* La2TeI2 [R-3m]: r2SCAN+rVV10 absorptive part of the interband relative permittivity at 0.5 eV 7.3, absorptive part of the interband relative permittivity at 0.75 eV 1.8, absorptive part of the interband relative permittivity at 1 eV 1.7, absorptive part of the interband relative permittivity at 1.25 eV 4.8, absorptive part of the interband relative permittivity at 1.5 eV 7.3, absorptive part of the interband relative permittivity at 2 eV 3.4
* lanthanum zinc silicide La$_{2}$Zn$_{5}$Si [#63]: DFT (r2SCAN) absorptive part of the interband relative permittivity at 3 eV 14, absorptive part of the interband relative permittivity at 5 eV 8.4